{"compound": "(100)-oriented Hf2CSi surface", "space_group": "Pmn2_1, orthorhombic", "system": "4.8 Å thick film", "method": "DFT-PBE", "remark": "doubtful: it includes the strain energy of another functional's geometry", "surface energy σ [J m-2]": 2.40}
{"compound": "Ru2CoNi3Al6", "space_group": "Cmmm", "system": "(010) surface, 12.5 Å film", "method": "DFT-PBE", "surface energy σ [J m-2]": 1.80}
{"compound": "(001)-oriented Na2LiNi3O6 surface", "space_group": "P-1, triclinic", "system": "18.6 Å thick film", "method": "DFT-PBE", "remark": "doubtful: it includes the strain energy of another functional's geometry", "surface energy σ [J m-2]": 0.47}
{"compound": "(010)-oriented WMn2B4 surface", "space_group": "Immm, orthorhombic", "system": "6.2 Å thick film", "method": "PET-OMat-S (machine-learned potential)", "surface energy σ [J m-2]": 2.96}
{"compound": "(110)-oriented CsCl-type BeCo surface", "system": "3.6 Å thick film", "method": "rSCAN", "remark": "doubtful: it includes the strain energy of another functional's geometry", "surface energy σ [J m-2]": 2.54}
{"compound": "(11-20)-oriented B2NP surface", "space_group": "R3m, rhombohedral", "system": "7.2 Å thick film", "method": "PET-OMAD-S (machine-learned potential)", "surface energy σ [J m-2]": 0.81}
{"compound": "(010)-oriented orthorhombic PtSi surface", "system": "9.1 Å thick film", "method": "DFT-PBE", "surface energy σ [J m-2]": 1.41}
{"compound": "(100)-oriented SrSnP surface", "space_group": "P4/nmm, tetragonal", "system": "4.3 Å thick film", "method": "PW91", "remark": "doubtful: it includes the strain energy of another functional's geometry", "surface energy σ [J m-2]": 0.70}
{"compound": "(111)-oriented L12 Fe3Pt surface", "system": "8.6 Å thick film", "method": "LDA (VWN)", "remark": "doubtful: it includes the strain energy of another functional's geometry", "surface energy σ [J m-2]": 2.46}
{"compound": "RhGe", "space_group": "Pnma", "system": "(100) surface, 5.7 Å film", "method": "PET-OMat-S (machine-learned potential)", "surface energy σ [J m-2]": 1.79}
{"compound": "(11-20)-oriented Al2BAs3 surface", "space_group": "P3m1, trigonal", "system": "3.8 Å thick film", "method": "DFT-PBE", "surface energy σ [J m-2]": 0.41}
{"compound": "(100)-oriented WGeSi surface", "space_group": "I4mm, tetragonal", "system": "11.4 Å thick film", "method": "DFT-PBEsol", "surface energy σ [J m-2]": 2.57}
{"compound": "(010)-oriented VWSi4 surface", "space_group": "Cmmm, orthorhombic", "system": "7.8 Å thick film", "method": "optB88-vdW", "remark": "doubtful: it includes the strain energy of another functional's geometry", "surface energy σ [J m-2]": 2.22}
{"compound": "(11-20)-oriented Ti2CoCuSb2 surface", "space_group": "R3m, rhombohedral", "system": "8.4 Å thick film", "method": "DFT-PBEsol", "surface energy σ [J m-2]": 1.20}
{"compound": "L12 LaPd3", "space_group": "Pm-3m", "system": "(111) surface, 12.2 Å film", "method": "SevenNet-0 (machine-learned potential)", "surface energy σ [J m-2]": 0.92}
{"compound": "rock-salt AgCl", "space_group": "Fm-3m", "system": "(110) surface, 21.2 Å film", "method": "PW91", "remark": "doubtful: it includes the strain energy of another functional's geometry", "surface energy σ [J m-2]": 0.27}
{"compound": "(0001)-oriented ScSn3 surface", "space_group": "P6_3/mmc, hexagonal", "system": "8.4 Å thick film", "method": "DFT (r2SCAN)", "surface energy σ [J m-2]": 0.37}
{"compound": "(11-20)-oriented CoPtNi surface", "space_group": "P3m1, trigonal", "system": "6.5 Å thick film", "method": "DFT-PBEsol", "surface energy σ [J m-2]": 2.40}
{"compound": "(0001)-oriented Li2AgP surface", "space_group": "P6_3/mmc, hexagonal", "system": "3.8 Å thick film", "method": "PW91", "surface energy σ [J m-2]": 0.45}
{"compound": "Ag2S", "space_group": "Cmcm", "system": "(100) surface, 7.0 Å film", "method": "PET-OMat-S+D3(BJ) (machine-learned potential)", "surface energy σ [J m-2]": 0.68}
{"compound": "(100)-oriented GaAlO3 surface", "space_group": "Pmn2_1, orthorhombic", "system": "10.7 Å thick film", "method": "DFT-PBE", "remark": "doubtful: it includes the strain energy of another functional's geometry", "surface energy σ [J m-2]": 1.11}
{"compound": "FeB4", "space_group": "Pnnm", "system": "(010) surface, 10.5 Å film", "method": "DFT-PBE", "remark": "doubtful: it includes the strain energy of another functional's geometry", "surface energy σ [J m-2]": 3.44}
{"compound": "delta′-NbN", "space_group": "P63/mmc", "system": "(10-10) surface, 12.8 Å film", "method": "DFT (LDA)", "remark": "doubtful: it includes the strain energy of another functional's geometry", "surface energy σ [J m-2]": 2.81}
{"compound": "(110)-oriented RuCoAl2 surface", "space_group": "P4/mmm, tetragonal", "system": "4.1 Å thick film", "method": "PET-OMat-S (machine-learned potential)", "surface energy σ [J m-2]": 2.15}